DFT results

Calculations on AgCo4Ni3 [P3m1] with BEEF-vdW yield a theoretical band-gap energy of 0.00 eV. Calculations on Ni5CuSb2 [R-3m] with PET-OMat-S (machine-learned potential) yield a c11 of 236.1 GPa, a c12 of 131.4 GPa, a c13 of 100.4 GPa, a c33 of 264.7 GPa and a c44 of 23.82 GPa. With HSEsol, we obtain for Os6BSi2 [P-62m] (on the lattice of Fe6BSi2) a theoretical band-gap energy of 0.00 eV. With EAM (force field), we obtain for hexagonal Cu₅Ta [P6̄2m, hexagonal] (remark: without LO-TO splitting) an ω_max(Γ) of 270 1/cm.